When Ni₅PtN₂ (010) (Cmmm) is calculated with r²SCAN, the adsorption energy of intact H₂O (r²SCAN) is -0.40 eV.

When AsTe₂ (201̄) (C2/m) is calculated with r²SCAN, the adsorption energy of intact H₂O (r²SCAN) is -0.28 eV.

We ran r²SCAN on Ta₃NbC (001) (C2/m) and found that its adsorption energy of intact H₂O (r²SCAN) is -0.87 eV.

When Hf₉Si₈N₁₆ (001) (C2/m) is calculated with r²SCAN, the adsorption energy of intact H₂O (r²SCAN) is -0.17 eV.

When LaBi₅Se₄S₄ (0001) (R3̄m) is calculated with r²SCAN, the adsorption energy of intact H₂O (r²SCAN) is -0.67 eV.

When MoIrPt₂ (001) (C2/m) is calculated with r²SCAN, the adsorption energy of intact H₂O (r²SCAN) is -0.55 eV.

When Y₂RhGe₆ (001) (Cmce) is calculated with r²SCAN, the adsorption energy of intact H₂O (r²SCAN) is -0.28 eV.

We ran r²SCAN on Mo₅OsGaSi (001) (P4mm) and found that its adsorption energy of intact H₂O (r²SCAN) is -0.84 eV.